DFT results

crystal; symmetry; system; theory; remark; result
pseudomorphic Ag film on Nb(110); -; -; rev-vdW-DF2; the same calculation in r2SCAN+rVV10 missed its lab check on wetting; "energy change per atom on transferring metal from its unstrained bulk to monolayer 1 (negative when it wets) -0.39 eV; ΔE per atom for adding monolayer 2 from unstrained bulk metal -0.07 eV; ΔE per atom for adding monolayer 3 from unstrained bulk metal 0.05 eV; excess surface energy of the monolayer-covered substrate over the bare substrate, bulk-metal reference -0.82 J/m^2; binding energy per atom of the first monolayer relative to free atoms (positive = bound) 3.16 eV; energy of the substrate-capped first monolayer relative to the uncapped overlayer, per film atom 1.14 eV"
amorphous multicomponent oxide with In, Ga and Zn cations in a mole ratio of 1:1:2; -; "O atom (bonded to 1 In, 1 Ga and 2 Zn; to 2 In and 2 Zn without the defect; 2.46 Å from the defect) at interstitial H (charge -1; as H on metal; nearest metals In at 1.8 Å, In at 1.9 Å, Zn at 2.2 Å, Zn at 2.9 Å and Zn at 3.2 Å)"; LAK on r²SCAN geometries; "such values missed their lab check; a learned potential made the glass; usually not the lowest form at this charge; includes a lasting rearrangement of the glass"; C_Q (e²qQ/h) of ¹⁷O 3.40 MHz
bare Ge(100), with buckled dimers (p(2×2)); -; "Hf atom (in C9H24HfN3; bonded to 3 N, and to 2 Ge of the surface) of the adsorbed product of the step Hf(NEtMe)4 → Hf(NEtMe)3* + NEtMe*, coverage 0.78 per nm²"; r²SCAN ΔSCF on r²SCAN+rVV10 geometries; "its lab check passed, but had no case like this; its calibration, in a metal, may not carry over; the product may have lower forms; less sure, as electrons probably drifted into a level that the hole pulls down; less sure for a transition metal in a compound"; Hf 4f7/2 XPS binding energy referred to the vacuum level of the surface before adsorption and calibrated to a single measured peak 20.73 eV
gaseous RhF(NH2); -; name: amidofluororhodium; B2GP-PLYP-D3(BJ)//ωB97X-D3(BJ); "not checked against measurements; a ground state's spin is unsure; spin-contaminated"; adiabatic IE 9.25 eV
H at the Σ13 (431)[-111] STGB in bcc Mo; -; A = 1.01 nm² per solute; RPBE; only its sign in r2SCAN was checked against measurements; change in Griffith work of interfacial separation per solute atom (Rice-Wang, negative if embrittling), solute kept at the site where cleavage finds it -0.63 eV
monoclinic AuAl; P2_1/m, No. 11; V_AuV_Al, angle between the a and c axes of 92°; GGA-PBEsol; "the same calculation in r2SCAN missed its lab check on diffusion in compounds; a lower path may exist"; "energy barrier for defect migration across (100) 0.92 eV; Q_D across (100), sum of formation and migration energies, stoichiometric crystal, 300 °C 2.52 eV; E_m along b 0.36 eV; activation energy for diffusion along b (formation + migration), stoichiometric crystal at 300 °C 1.97 eV; energy barrier for defect migration across (001) 0.83 eV; Q_D across (001), sum of formation and migration energies, stoichiometric crystal, 300 °C 2.44 eV"
a-Al2O3 slab with 7.2 surface OH per nm²; -; "reaction O-H* + Mo(NMe2)4 → O-Mo(NMe2)3* + HNMe2 (Mo(NMe2)4 = tetrakis(dimethylamido)molybdenum) at a full inhibitor layer of (dimethylamino)trimethylsilane (bound by SiMe3(NMe2) + H* → SiC3H9* + C2H7N; 2.7 per nm²), less one molecule per cell,, cell footprint 1.11 nm², gas pressure set to 10 Pa"; transition-state theory on rev-vdW-DF2//r²SCAN+rVV10; "not checked against measurements; its electronic state is in doubt; one patch of a glass that a learned potential made; the slab has a lower form; with estimated vibrations"; "Arrhenius activation energy for reaction from the adsorbed state (250 °C) 1.20 eV; log10 of the rate constant from the adsorbed state in s⁻¹ at 250 °C -1.3; log k_b (base 10, backward reaction, s⁻¹) at 250 °C 6.8; log10 of the reactive sticking probability at 250 °C -13.6"
a-HfO2 slab with 6.7 surface OH per nm²; -; bis(cyclopentadienyl)ruthenium adsorbed, cell footprint 1.19 nm², gas pressure set to 10 Pa; transition-state theory on HSE06-D3(BJ)//r²SCAN+rVV10; "not checked against measurements; one patch of a glass that a learned potential made"; log10 of the equilibrium fractional coverage by the intact molecule at 250 °C, ignoring reactions -1.2
polar orthorhombic (Pca21) Hf0.5Zr0.5O2 with V on 6.25% of the cation sites and N on 3.12% of the anion sites; -; σ = 0, Hf15Zr15V2O62N2 SQS (one configuration), monodomain, direction 1 = longest axis, direction 3 = +P defined from the fluorite structure; GGA-PBEsol; "not checked against measurements; functionals disagree widely"; piezoelectric stress coefficient e33 -1.66 C m⁻²
methylated a-SiO2 (SiOCH model) with 2.8 Si-CH3 and 1.4 OH per nm²; -; "reaction O-H* + Ru(acac)3 → O-Ru(acac)2* + Hacac (Ru(acac)3 = tris(acetylacetonato)ruthenium) at a full inhibitor layer of bis(dimethylamino)dimethylsilane (bound by SiMe2(NMe2)2 + H* → SiC4H12N* + C2H7N; 0.7 per nm²), cell footprint 1.45 nm², gas pressure set to 10 Pa"; transition-state theory on optB88-vdW//r²SCAN+rVV10; "not checked against measurements; one patch of a glass that a learned potential made; the slab may have a lower form; with estimated vibrations"; "log k_b (base 10, backward reaction, s⁻¹) at 250 °C 8.7; log10 of the desorption rate constant of the gaseous product in s⁻¹ at 250 °C 12.4; log10 of the reactive sticking probability at 250 °C -20.0"
β-Si3N4; -; antimony at the silicon position, charge 0, spin 1/2, about Cs symmetry, nucleus: Si with 4 N at 1.71 to 1.74 Å, 5.89 Å from the atom with the most spin, mean of 2 alike; HSE06 hybrid DFT; "this charge is never the stable one; the isotropic part lacks core polarization"; "smallest-magnitude principal value of the ²⁹Si hyperfine tensor -6.95 MHz; ²⁹Si principal hyperfine coupling constant (intermediate in magnitude) -6.98 MHz; ²⁹Si principal hyperfine coupling constant of largest magnitude -8.46 MHz"
orthorhombic LuNiAl2; Cmcm, No. 63; crystal structure from r2SCAN, cell edges a, c, b in order of increasing length; r²SCAN with spin–orbit coupling; -; "ρ₀λ product along a (constant mean free path approximation) 11.6 ×10⁻¹⁶ Ω m²; ρλ along the b axis at constant λ 18.5 ×10⁻¹⁶ Ω m²; (ρ₀λ)_c, constant mean free path 25.9 ×10⁻¹⁶ Ω m²; ρ_0λ from the directionally averaged conductivity in the constant-mean-free-path approximation 16.8 ×10⁻¹⁶ Ω m²"
MoNiP8; P-31c; r2SCAN structure; r2SCAN meta-GGA; -; "areal ballistic conductance for transport normal to the (0001) plane 0.111 ×10¹⁵ S/m²; areal ballistic conductance for transport normal to the (10-10) plane 0.0779 ×10¹⁵ S/m²; areal ballistic conductance for transport normal to the (11-20) plane 0.0799 ×10¹⁵ S/m²; areal ballistic conductance for transport normal to the (10-11) plane 0.0895 ×10¹⁵ S/m²"
bare Ru(0001); -; "reaction Hf(NMe2)4 → Hf(NMe2)3* + NMe2* (Hf(NMe2)4 = tetrakis(dimethylamido)hafnium) at a full inhibitor layer of methoxytrimethylsilane (bound by SiMe3(OMe) → SiC4H11O* + ½ H2; 2.5 per nm²), 1.57 nm² cell"; rev-vdW-DF2//r²SCAN+rVV10; "not checked against measurements; the inhibitors move aside, over an unknown barrier"; reaction energy from the separated reactants to the adsorbed products 0.18 eV
the reaction SiF3CH3* → SiF2CH3* + F* on Si-terminated tetragonal MoSi2(112) precovered with 14.5 F per nm²; -; 1.24 nm² cell; RPBE//rev-vdW-DF2; "the surface itself rearranges; the layer rearranges into a higher form than its reference, and a lower one may exist; an adsorbed state may be short-lived; the layer has a lower arrangement that the search missed; counts from the reactant's rearranged layer; the top may be too high, as its layer is in a higher form than the reactant's; may include a further rebuilding of the surface"; transition-state energy relative to the separately adsorbed products 0.99 eV
gaseous Sn(SiH3)4; -; name: tetrakis(silyl)tin; binary-encounter-Bethe (BEB) theory on Hartree-Fock orbitals with an ωB97M-V threshold; not checked against measurements; "electron-impact ionisation rate coefficient for Maxwellian electrons at kT = 2 eV 1e-15 m³/s; electron-impact ionisation rate coefficient for Maxwellian electrons at kT = 3 eV 7.3e-15 m³/s; electron-impact ionisation rate coefficient for Maxwellian electrons at kT = 5 eV 4.2e-14 m³/s; electron-impact ionisation rate coefficient for Maxwellian electrons at kT = 10 eV 1.9e-13 m³/s"
aqueous equilibrium C2H10N2²⁺ ⇌ C2H9N2⁺ + H⁺; -; ligand, in any protonation state: ethylenediamine; PBE0-D3(BJ)/SMD//B3LYP-D4 with no outer waters and a literature proton hydration energy; "the same calculation in ωB97M-V/SMD missed its lab check; the method's mean absolute error on like measurements is 3.8 log units"; pKa (25 °C) 5.4
Mg and Hf co-doped wurtzite GaN (8.33% and 8.33% of cation sites, respectively); -; (0001) layer biaxially strained by -2%, one Ga40Mg4Hf4N48 quasirandom cell, no configurational averaging; DFT-LDA; not checked against measurements; kt2 (electromechanical coupling) 2.3 %
platinum replacing one silicon atom in the topmost atomic plane of the cobalt/silicon-terminated (100) surface of CoSi; -; -; RPBE on rescaled rev-vdW-DF2 geometries; "the same calculation in rev-vdW-DF2 missed its lab check on pure metals; the clean slab may be magnetic"; E_sub (Pt replacing Si, solid Pt and Si as references) 1.21 eV
the gas-phase ion-pair formation e⁻ + Ta(O)H(OiPr)2 → Ta(O)H(OiPr)⁻ + OiPr⁺ (rearranged) + e⁻; -; -; r²SCAN-D4//ωB97X-D3(BJ); not checked against measurements; thermodynamic threshold energy at 0 K 10.01 eV
amorphous In-Ga-Zn oxide (In:Ga:Zn = 4:2:3); -; "Ga atom (bonded to 5 O; 3.31 Å from the defect) at an O vacancy holding one H (charge -1; as H on metal; the missing O was bonded to 2 In and 2 Zn; nearest metals In at 2.1 Å, Zn at 2.2 Å, Zn at 2.3 Å, In at 2.4 Å and In at 2.8 Å)"; r2SCAN meta-GGA; "not checked against measurements; a learned potential made the glass; it may ionize in a larger cell; metals trap two of the electrons, and in HSE06 such forms are almost never as stable as charge +1; without the cell's charged background, about 0.2 eV higher per unit of positive charge; with the core hole its sign may differ"; "initial-state gallium 1s core-electron binding energy minus its mean value in the film without defects 0.22 eV; initial-state contribution to the Ga 1s binding energy shift, referenced to the same atom with no defect present 0.20 eV"
Σ29 (730)[001] symmetric tilt grain boundary in bcc W; -; -; RPBE; not checked against measurements; separation work 4.50 J/m^2
gaseous HfMeF3; -; name: trifluoro(methyl)hafnium; ωB97X-D3(BJ); -; "zero-point vibrational energy (ZPVE) 1.101 eV; lowest vibrational frequency in the harmonic approximation 70 cm-1; highest ν_harm 3122 cm-1"
a-In-Zn-O (cation ratio In:Zn = 2:1); -; "In atom (neighbours O at 2.07, 2.13, 2.20 and 2.41 Å; nearest metal In at 3.06 Å; 1.82 Å from the defect) with the most spin in its sphere at an O vacancy (charge +1; the missing O was bonded to 3 In and 1 Zn; nearest metals In at 1.8 Å, In at 2.2 Å, Zn at 2.2 Å, In at 2.8 Å and In at 3.6 Å)"; HSE06 on r²SCAN geometries; "a learned potential made the glass; it may ionize in a larger cell; this form is never the stable one in HSE06"; "s-orbital spin population in the atom's PAW sphere 0.139 electrons; atomic p spin population (PAW sphere) 0.060 electrons; local d spin magnetization in the PAW sphere 0.007 electrons"
cubic Si; Fd-3m, No. 227; Al interstitial at the 30° Shockley partial dislocation, Burgers vector 1/6⟨112⟩, line along ⟨110⟩, glide plane (111), core structure: glide set, with its core atoms paired along the line, one defect per 15.4 Å of line; HSE06 on r²SCAN geometries; not checked against measurements; "most stable charge state at the dislocation core with the Fermi level at mid-gap 1 e; lowest-formation-energy charge state in the bulk crystal, E_F at midgap 1 e; ε(+1/0) − E_VBM,bulk at the core 0.92 eV; (+2/+1) transition level above the bulk valence band maximum for the defect in bulk material 0.22 eV"
the second transition state in the aqueous cleavage of the Si-Si bond of SiH2(OH)-SiH2OH (a cluster model of silicon) by F⁻; -; "3 further explicit waters, etchant at 1 mol/L, associative path; at this point: Si-Si breaks"; ωB97M-V/SMD//B3LYP-D4; -; "Si–Si(leaving group) Wiberg bond index 0.30; central Si atomic charge (IAO) 1.33 e; leaving-silicon IAO charge 0.27 e"
interstitial O in amorphous In-Zn oxide (In:Zn = 1:3); -; charge -2, as an oxide ion, with O bonded to Zn at 1.95 Å, Zn at 2.02 Å, Zn at 2.04 Å, In at 2.27 Å; r2SCAN meta-GGA; a learned potential made the glass; "harmonic frequency of the defect's highest localized mode with the host clamped 515 cm-1; Bader charge of that O -1.27 e"
aqueous cleavage of the Si-Ge bond of Si(OSiH3)3-GeH3 (a cluster model of SiGe under its native oxide) by F⁻; -; explicit solvation by 3 further H2O, 1 mol dm⁻³ etchant, by an associative mechanism; LC-ωPBE-D3(BJ)/SMD//B3LYP-D4; "this method missed its lab check; in ωB97M-V/SMD it lies below a neighboring minimum, so is no barrier from that side"; Gibbs free energy change at 25 °C from the separated reactants to transition state 1 (Si-F bond-forming step) 50.2 kJ mol⁻¹
Cl-covered Si(001)-2×1; -; reaction GeCl2(g) + Cl* → GeCl3* (insertion in a surface bond) at a surface Ge atom next to Si, 2.36 nm² cell; transition-state theory on HSE06-D3(BJ)//r²SCAN+rVV10 with a ωB97M-V cluster correction; not checked against measurements; "log10 of the reaction rate per free site (s⁻¹) from the gas phase at 1 Torr and 400 °C -2.9; log10 of the reaction rate per free site (s⁻¹) from the gas phase at 1 Torr and 600 °C -2.0; log10 of the reaction rate per free site (s⁻¹) from the gas phase at 1 Torr and 800 °C -1.3; log10 of the reaction rate per free site (s⁻¹) from the gas phase at 1 Torr and 1000 °C -0.8; log10 k for the surface reaction of the adsorbed reactant (k in s⁻¹, 400 °C) 5.2; log10 k for the surface reaction of the adsorbed reactant (k in s⁻¹, 600 °C) 6.7"
cubic Ir; Fm-3m, No. 225; interstitial hydrogen (H_i) diffusion, without tunneling correction; r²SCAN + harmonic transition-state theory; this method missed its lab check on activation energies; "common logarithm of the diffusion constant in m² s⁻¹ at 100 °C -12.5; common logarithm of the diffusion constant in m² s⁻¹ at 400 °C -9.9; common logarithm of the diffusion constant in m² s⁻¹ at 800 °C -8.8; Arrhenius activation energy E_a of diffusion at 400 °C 0.41 eV; log10 of the diffusion pre-exponential factor D_0 (m²/s) at 400 °C -6.8"
one O-for-Si substitution 2.7 Å deep in IrSi(011) with Si termination; -; off-site relaxation of O, indices for a cell with b < a < c; RPBE on rescaled rev-vdW-DF2 geometries; the same calculation in rev-vdW-DF2 missed its lab check on pure metals; "reaction energy for substituting O for Si, consuming H2O(g) and releasing H2(g) and Si(s) 5.43 eV; seg. energy (ref. like site at depth 4.5 Å, negative favors this site) 0.28 eV"
monoclinic YAl3N4; Cm, No. 8; interstitial fluorine, ordered alloy, chemical potentials referenced to the elemental phases; rev-vdW-DF2 with HSE06 band edges; "a lower state may be missing; not checked against measurements"; "defect formation energy at mid-gap -2.28 eV; equilibrium charge state for a mid-gap Fermi level -1 e"